Computed values

| compound | case | theory | remark | result |
|---|---|---|---|---|
| gaseous MoCl4(PMe3)2 | name: tetrachlorobis(trimethylphosphine)molybdenum | G0W0@ωB97X-D3(BJ)//ωB97X-D3(BJ) | not checked against measurements | binding energy of occupied level 19 counted down from the HOMO, degenerate levels counted once 15.2 eV; binding energy of occupied level 20 counted down from the HOMO, degenerate levels counted once 15.7 eV; binding energy of occupied level 21 counted down from the HOMO, degenerate levels counted once 18.2 eV; binding energy of occupied level 22 counted down from the HOMO, degenerate levels counted once 22.8 eV; binding energy of occupied level 23 counted down from the HOMO, degenerate levels counted once 23.3 eV; binding energy of occupied level 24 counted down from the HOMO, degenerate levels counted once 23.9 eV |
| gaseous FeCpCl(CO)2 | name: dicarbonylchloro(cyclopentadienyl)iron | G0W0@ωB97X-D3(BJ)//ωB97X-D3(BJ) | not checked against measurements | binding energy of occupied level 19 counted down from the HOMO, degenerate levels counted once 22.7 eV; binding energy of occupied level 20 counted down from the HOMO, degenerate levels counted once 23.5 eV; binding energy of occupied level 21 counted down from the HOMO, degenerate levels counted once 28.0 eV; binding energy of occupied level 22 counted down from the HOMO, degenerate levels counted once 35.2 eV |
| gaseous CrO2(OEt)2 | name: diethoxodioxochromium | G0W0@ωB97X-D3(BJ)//ωB97X-D3(BJ) | not checked against measurements | binding energy of occupied level 19 counted down from the HOMO, degenerate levels counted once 24.4 eV; binding energy of occupied level 20 counted down from the HOMO, degenerate levels counted once 28.6 eV; binding energy of occupied level 21 counted down from the HOMO, degenerate levels counted once 30.9 eV |
| gaseous Ge(hmds)2 | name: bis(bis(trimethylsilyl)amido)germanium | G0W0@ωB97X-D3(BJ)//ωB97X-D3(BJ) | not checked against measurements | binding energy of occupied level 19 counted down from the HOMO, degenerate levels counted once 21.8 eV; binding energy of occupied level 20 counted down from the HOMO, degenerate levels counted once 22.5 eV; binding energy of occupied level 21 counted down from the HOMO, degenerate levels counted once 22.8 eV; binding energy of occupied level 22 counted down from the HOMO, degenerate levels counted once 24.5 eV; binding energy of occupied level 23 counted down from the HOMO, degenerate levels counted once 25.0 eV |
| gaseous Mo(tBu)Cl5 | name: (tert-butyl)pentachloromolybdenum | G0W0@ωB97X-D3(BJ)//ωB97X-D3(BJ) | not checked against measurements | binding energy of occupied level 19 counted down from the HOMO, degenerate levels counted once 16.5 eV; binding energy of occupied level 20 counted down from the HOMO, degenerate levels counted once 18.8 eV; binding energy of occupied level 21 counted down from the HOMO, degenerate levels counted once 23.1 eV; binding energy of occupied level 22 counted down from the HOMO, degenerate levels counted once 24.0 eV; binding energy of occupied level 23 counted down from the HOMO, degenerate levels counted once 24.8 eV; binding energy of occupied level 24 counted down from the HOMO, degenerate levels counted once 25.4 eV |
| gaseous Ir(acac)(C4H6) | name: (acetylacetonato)(butadiene)iridium | G0W0@ωB97X-D3(BJ)//ωB97X-D3(BJ) | not checked against measurements | binding energy of occupied level 19 counted down from the HOMO, degenerate levels counted once 16.9 eV; binding energy of occupied level 20 counted down from the HOMO, degenerate levels counted once 17.7 eV; binding energy of occupied level 21 counted down from the HOMO, degenerate levels counted once 17.8 eV; binding energy of occupied level 22 counted down from the HOMO, degenerate levels counted once 19.3 eV; binding energy of occupied level 23 counted down from the HOMO, degenerate levels counted once 20.5 eV; binding energy of occupied level 24 counted down from the HOMO, degenerate levels counted once 22.8 eV |
| gaseous PtCl2(tmeda) | name: dichloro(tetramethylethylenediamine)platinum | G0W0@ωB97X-D3(BJ)//ωB97X-D3(BJ) | not checked against measurements | binding energy of occupied level 19 counted down from the HOMO, degenerate levels counted once 17.9 eV; binding energy of occupied level 20 counted down from the HOMO, degenerate levels counted once 20.3 eV; binding energy of occupied level 21 counted down from the HOMO, degenerate levels counted once 21.4 eV; binding energy of occupied level 22 counted down from the HOMO, degenerate levels counted once 22.5 eV; binding energy of occupied level 23 counted down from the HOMO, degenerate levels counted once 22.5 eV; binding energy of occupied level 24 counted down from the HOMO, degenerate levels counted once 22.8 eV |
| gaseous MoO2Cl2(NHMe2) | name: dichloro(dimethylamine)dioxomolybdenum | G0W0@ωB97X-D3(BJ)//ωB97X-D3(BJ) | not checked against measurements | binding energy of occupied level 19 counted down from the HOMO, degenerate levels counted once 24.1 eV; binding energy of occupied level 20 counted down from the HOMO, degenerate levels counted once 24.4 eV; binding energy of occupied level 21 counted down from the HOMO, degenerate levels counted once 28.3 eV; binding energy of occupied level 22 counted down from the HOMO, degenerate levels counted once 30.0 eV |
| gaseous ZrF4(NHMe2) | name: (dimethylamine)tetrafluorozirconium | G0W0@ωB97X-D3(BJ)//ωB97X-D3(BJ) | not checked against measurements | binding energy of occupied level 19 counted down from the HOMO, degenerate levels counted once 39.7 eV |
| gaseous MnCp(CO)(PH3) | name: carbonyl(cyclopentadienyl)(phosphine)manganese | G0W0@ωB97X-D3(BJ)//ωB97X-D3(BJ) | not checked against measurements; a ground state's spin is unsure | binding energy of occupied level 19 counted down from the HOMO, degenerate levels counted once 14.3 eV; binding energy of occupied level 20 counted down from the HOMO, degenerate levels counted once 14.4 eV; binding energy of occupied level 21 counted down from the HOMO, degenerate levels counted once 17.4 eV; binding energy of occupied level 22 counted down from the HOMO, degenerate levels counted once 17.5 eV; binding energy of occupied level 23 counted down from the HOMO, degenerate levels counted once 17.8 eV; binding energy of occupied level 24 counted down from the HOMO, degenerate levels counted once 21.6 eV |